Simulation summary

Within r2SCAN, monoclinic Ti2Pd8Au (C2/m, #12) is found to have a Vzz at the Au nucleus of -6.42 ×10²¹ V/m² and an asymmetry parameter of the electric field gradient at Au of 0.69.
monoclinic FeNiPt (Cc, #9) was studied in r2SCAN, where its Vzz at the Pt nucleus equals 6.11 ×10²¹ V/m² and its asymmetry parameter of the electric field gradient at Pt equals 0.18.
tetragonal BaCaMgAu2 (I-4m2, #119) was studied in r2SCAN, where its Vzz at the Au nucleus equals 25.8 ×10²¹ V/m², its asymmetry parameter of the electric field gradient at Au equals 0.62, its Au NQCC (absolute value) equals 341 MHz and its highest Au NQR frequency equals 181 MHz.
Within r²SCAN+rVV10, Rb2KAuO2 (Pnnm) is found to have a Vzz at the Au nucleus of -56.6 ×10²¹ V/m², an asymmetry parameter of the electric field gradient at Au of 0.10, an Au NQCC (absolute value) of 749 MHz and a highest Au NQR frequency of 375 MHz.
orthorhombic Ca8Rh3Au2 (Cmmm, #65) was studied in r2SCAN, where its Vzz at the Au nucleus equals -4.24 ×10²¹ V/m², its asymmetry parameter of the electric field gradient at Au equals 0.04, its Au NQCC (absolute value) equals 56.0 MHz and its highest Au NQR frequency equals 28.0 MHz.
rhombohedral CaMg2Rh3O8 (R3m, #160) was studied in r2SCAN, where its Vzz at the Rh nucleus equals -2.43 ×10²¹ V/m² and its asymmetry parameter of the electric field gradient at Rh equals 0.88.
Within r2SCAN, orthorhombic CaIr2In3 (Cmcm, #63) is found to have a Vzz at the Ir nucleus of -18.4 ×10²¹ V/m² and an asymmetry parameter of the electric field gradient at Ir of 0.18.
Within r²SCAN+rVV10, AuF (Pnma) is found to have a Vzz at the Au nucleus of 3.96 ×10²¹ V/m², an asymmetry parameter of the electric field gradient at Au of 0.09, an Au NQCC (absolute value) of 52.3 MHz and a highest Au NQR frequency of 26.2 MHz.